Computed values

Compound  Symmetry  Case  Method  Remark  Electron band mass [m₀]
Al₂SeS  P6₃mc  -  DFT (LDA)  -  0.47
β-Sn3N4  P63/m  -  LAK  -  0.12
Al₆SbP₂As₃  Cm  -  DFT (PBE)  doubtful  0.32
MoW₃Se₂Te₆  Pmm2  -  DFT (PBE)  -  0.59
Al₈C₄S₃O  R3m  -  DFT (r2SCAN)  -  0.36
HfZrSiGeO₈  I-4  -  DFT (PBE)  -  1.52
As2Se3  P21/c  sheet, 1 layer  DFT (LDA)  -  0.94
Hf₄Si₃GeO₁₆  P-43m  -  DFT (PBE)  -  0.69